SSeW in P-6m2, Te(Se) (site 2 of 2), sublattice concentration 1/16
functional: SevenNet-l3i5+D3(BJ) (machine-learned potential)
substitution energy: 0.9 eV

manganese monosulfide in R-3m
functional: DFT (PBEsol)
lattice constant a: 3.579 Å
lattice constant c: 8.652 Å

InPN2 in P3m1, sheet, 3 layers
functional: PBE+D3(BJ)
density of states within about 0.2 eV of the Fermi level: 0.207 states/eV per atom

(11-20) AsIn2N surface in P3m1, film 7.7 angstroms in thickness
functional: DFT (PBEsol)
mean distance to the nearest neighbour: 2.236 Å
distance between the film's outermost nuclei: 7.175 Å
shortest distance between two atoms: 2.071 Å